| Crystal | Space group | System | Theory | Remark | Result |
|---|---|---|---|---|---|
| 2H-AlN | - | complex of an aluminum-site vacancy and a substitutional gallium impurity at the aluminum site, charge 0, spin 3/2, about Cs symmetry, nucleus: Ga with 4 N at 1.92 to 1.95 Å, part of the defect, 3.75 Å from the atom with the most spin | DD-PBE0 on HSE06 geometries | the isotropic part lacks core polarization | gallium-69 contact hyperfine constant -26.4 MHz; axial hyperfine coupling constant b of ⁶⁹Ga (with A∥ = a + 2b) 1.06 MHz |
| hydroxylated α-Al2O3(0001) surface with 15.3 bridging OH groups per nm² | - | band of the wag of CH2 bonded to C and Si (mixed with the rock of CH3 bonded to C; twist of CH2 bonded to C and Si; 2 modes per cell) at the reacting site after the step O-H* + Si(nPr)Cl3 → O-Si(nPr)Cl2* + HCl, cell area 1.4 nm² | rev-vdW-DF2 | such values missed their lab check in r2SCAN+rVV10; the product may have lower forms | mean harmonic wavenumber weighted by IR intensity 1181 cm^-1 |
| amorphous In-Ga mixed oxide with a molar In-to-Ga ratio of 1:2 | - | O atom (bonded to 1 In and 3 Ga; 3.43 Å from the defect) at an O vacancy (charge +2; the missing O was bonded to 2 In and 1 Ga; nearest metals Ga at 2.1 Å, In at 2.2 Å, In at 2.4 Å, Ga at 2.9 Å and Ga at 3.4 Å) | HSE06 on r2SCAN geometries | such values missed their lab check; a learned potential made the glass; the sign means little, as η is near 1 | ¹⁷O quadrupolar coupling constant C_Q -2.33 MHz |
| Ge(100)-(2×1), with one OH and one H on each dimer, and every OH on the same side of the row, after replacing 3.1 OH per nm² by Cl | - | removal of one surface atom as GeCl(g), 1.28 nm² cell | rev-vdW-DF2//r2SCAN+rVV10 | not checked against measurements; an upper bound | lowest-energy removal cost among the sites examined, any ligands taken off the surface 4.34 eV |
| atomic I on Co–Si-terminated CoSi(100) in the presence of 6.0 preadsorbed I per nm² | - | surface cell area 1.17 nm² | RPBE//rev-vdW-DF2 | the same calculation in rev-vdW-DF2 missed its lab check on clean surfaces | adsorption energy (negative values indicate binding) -0.52 eV; E_ads − E_ads(clean surface), positive if weaker 1.67 eV |
| HfZrO4 | Pc | complex of a substitutional strontium impurity at the hafnium site and a substitutional carbon impurity at the oxygen site, polar orthorhombic phase, Hf and Zr in alternate (001) planes, charge -2, on the O site with 2 Hf at 2.12 to 2.24 Å and 2 Zr at 2.15 to 2.26 Å, atom: Hf with 6 O at 2.03 to 2.27 Å and 1 C at 2.11 Å, 2.1 Å from the defect | DFT (r2SCAN) | - | Hf Bader charge q (ground state) 2.48 e; shift in the QTAIM atomic charge of Hf from its value in the defect-free crystal -0.18 e |
| gaseous Pt(OH)(dmap)⁻ | - | doublet, anion of: (1-dimethylamino-2-propoxo)(hydroxo)platinum | ωB97X-D3(BJ) | - | ZPE 5.022 eV |
| HfO2/SiO2 on Si0.75Ge0.25(001) strained to Si | - | Si atom (bonded to 1 O at 1.64 Å, 1 P at 2.33 Å and 2 Si at 2.33 to 2.35 Å; bonded to the added P; 0.7 Å into the Si0.75Ge0.25 from the Si0.75Ge0.25/SiO2 interface at the channel's lower face) at a Si dangling bond (backed by two Ge and one Si) with P in place of the Si (charge 0; 0.5 Å into the Si0.75Ge0.25 from the Si0.75Ge0.25/SiO2 interface at the channel's lower face) in a stack | HSE06 ΔSCF | atoms' shifts narrowly missed their lab check; one small model of the interface; the alloy is an ordered stand-in; the frozen core made Si's shifts 12% too large in test molecules | ΔEB(Si 2p) with respect to the mean EB inside the Si0.75Ge0.25 without the defect 1.10 eV |
| pristine Mo(110) | - | band of the symmetric Mo-Si stretch of SiH bonded to four Mo (one mode per cell) at the reacting site after the step SiH2Cl* → SiH2* + Cl* (earlier: SiH2Cl2 dissociates at its bond to Cl), cell area 1.1 nm² | DFT (PBEsol) | not checked against measurements; the product may have lower forms | infrared intensity I⊥ (per cell, field perpendicular to the surface plane) 1.0 km/mol |
| thermal ALD of Ru on Ru(0001) using Ru3(CO)12 and CH3OH | - | doses: 10 Pa for 2 s then 100 Pa for 10 s, with 5 s purges | a mean-field microkinetic model on optB88-vdW//rev-vdW-DF2 (worse than guessing on published processes) | this model missed its lab check; the model has no sink for the precursor's carbon, so any that stays limits growth; unlimited, CVD-like growth from an endless supply of gas, with solid C favoured; not yet steady | net Ru deposition per ALD cycle at 300 °C 140000 atoms/nm² |
| amorphous In-Ga-Zn-O (In:Ga:Zn = 1:4:1) | - | In atom (bonded to 5 O at 2.04 to 2.22 Å), quenched structure 3, no defects | DFT (r2SCAN) | such values missed their lab check, which had only other elements; a learned potential made the glass | C_Q (e²qQ/h) of ¹¹⁵In 128 MHz; ηQ 0.62 |
| m-ZrO2 | - | nitrogen in an interstitial position, overall spin moment 0 μB when the defect charge is +5, 1 μB when it is +4, metastable arrangement when it is +5 | DFT (r2SCAN) | one charge is never the lowest (negative U); an unsure charge correction; one charge would lose its carrier to a band; such energies were too low in their lab check | vertical emission energy for recombination of a conduction band electron with the defect in charge state +5 2.98 eV |
| CH3CHCH3* → CH3CCH3* + H* on Al/Cu-terminated η2-CuAl(001) (axes b < c < a) | - | - | harmonic transition-state theory on RPBE//rev-vdW-DF2 | - | log10(k1/s⁻¹), forward step, T = 200 °C -2.2; log10(k1/s⁻¹), forward step, T = 300 °C 0.5; log10(k1/s⁻¹), forward step, T = 400 °C 2.5; log10 of the reverse reaction rate per site in s⁻¹ at unit coverages and 300 °C 6.5 |
| sinoite (Si2N2O) | - | complex of a nitrogen antisite on the oxygen site and a substitutional fluorine impurity at the oxygen site, charge +1, spin 1/2, about Cs symmetry, nucleus: F with 2 Si at 1.78 to 1.79 Å, part of the defect, 3.04 Å from the atom with the most spin | hybrid DFT (HSE06) | in a test radical the isotropic part was over 25% off the all-electron value | ¹⁹F isotropic hfc constant -7.97 MHz; ¹⁹F axial hyperfine parameter (A∥ − a_iso)/2 1.58 MHz |
| the aqueous reaction CH3C(O)OOH + SiH(NH2)2(SiH3) → CH3COOH + SiH(NH2)2(OSiH3) | - | undissociated molecules at 1 mol/L in pure water, no explicit solvent | PBE0-D3(BJ)/SMD//B3LYP-D4 | checked against only a few measurements | Gibbs free energy of reaction at 25 °C -518.7 kJ/mol |
| Al0.75Sc0.25N:As (wurtzite, 8.33% of anion sites substituted) | - | zero external stress, single Al36Sc12N44As4 SQS cell, concerted ferroelectric switching via layered hexagonal geometry | DFT (LDA) | not checked against measurements | energy barrier for polarization reversal 188.8 meV per formula unit; energy of the polarization-reversed state with respect to the starting state, for a fixed dopant arrangement 30.1 meV per formula unit; half of the polarisation reversal 2P_s along the c-axis 104.0 μC/cm² |
| gas-phase abstraction SiH(N(CH3)2)3 + O → SiH(N(CH2)(CH3))(N(CH3)2)2 + OH | - | - | ωB97M-V//ωB97X-D3(BJ) | this method missed its lab check on activation energies | TS enthalpy relative to isolated reactants (triplet surface, T = 298 K) -6.7 kJ/mol |
| WN | Pm-3m | substitutional osmium impurity at the tungsten site | optB86b-vdW on r2SCAN geometries | not checked against measurements | defect formation energy of dissolved Os, chemical potentials fixed by bulk Os and bulk W 1.74 eV |
| FE Hf0.5Zr0.5O2(111) (Pca2_1) between (111)-oriented rhodium plates with no voltage across them | - | 6 cation planes thick, ordered alloy, fcc Rh strained to fit the film, abrupt single-domain model, polarization counted from cubic fluorite, with 1/2 O removed and 1/2 N added for each outermost cation at its top interface, polarized away from the top interface, at the interface that the polarization points away from | r2SCAN+rVV10 | not checked against measurements | out-of-plane separation Δz between the film's outermost cations and the electrode's terminating plane 2.72 Å; buckling of the interfacial electrode plane 0.23 Å; Q_Bader/A of the electrode's nearer half 1.31 e/nm²; average net Bader charge of the outermost N in the film -1.18 e; average net Bader charge of the outermost O in the film -1.27 e; maximum N–cation rumpling at the film's termination (positive for N outward) 1.46 Å |
| MoP | P-6m2 | osmium diffusing interstitially | PBEsol on r2SCAN geometries | not checked against measurements | barrier to migration parallel to the (001) plane 1.38 eV; 3D migration barrier 1.77 eV; transition-state solution energy of Os, highest saddle, vs. elemental bulk Os 8.19 eV |
| fourth transition state in the aqueous cleavage of the Ge-O bond of Ge(OH)F2-OSiH3 (a cluster model of SiGe's oxide) by HF with H3O⁺ | - | 3 further explicit waters, etchant at 1 mol/L, its parts already together, associative path; at this point: Ge-O breaks | ωB97M-V/SMD//B3LYP-D4 | - | Ge-O Wiberg bond order (bond to the leaving group) 0.08; intrinsic atomic orbital (IAO) charge on the Ge center 1.88 e; intrinsic atomic orbital (IAO) charge of the departing oxygen -0.86 e |
| gaseous AlC8H20NO in the saturated vapor over solid Al2(C6H14NO)2(Me)4 (C6H14NO has SMILES CC(C)N([O-])C(C)C) | - | molecular crystal, SG P-1, 1 f.u./primitive cell | PBE0-D4//rev-vdW-DF2 | the same calculation in rev-vdW-DF2 missed its lab check on differences between like compounds; melting and decomposition are ignored; this method overstates metal-organics' vapor pressures, on average over tenfold; a very soft mode may overstate the entropy and pressure | gas-phase mole fraction at the 1 Torr saturation temperature 5.2e-06 |
| bare (11-20) face of 4H-SiC | - | etch step Cl2(g) → 2 Cl (each on 1 Si) (Cl2 breaking its Cl-Cl bond), 1.07 nm² surface cell | RPBE//r2SCAN+rVV10 | not checked against measurements; the path was followed in a higher electronic state | reaction energy with the separated reactants as the zero of energy -3.16 eV |
| hydrogen-passivated Si(100)-2×1 surface with a single H on every dimer atom | - | C atom (in C4H12N2Sb; bonded to 3 H and N; one of 4 alike) of the adsorbed product of the step Si-H* + Sb(NMe2)3 → Si-Sb(NMe2)2* + HNMe2, adsorbate coverage of 0.85 per nm² | PBEsol ΔSCF on r2SCAN+rVV10 geometries | its lab check passed, but had no case like this; the product may have lower forms; less sure, as electrons probably drifted into a level that the hole pulls down | BE(C 1s) relative to E_vac of the surface prior to adsorption (single-line experimental calibration) 289.99 eV |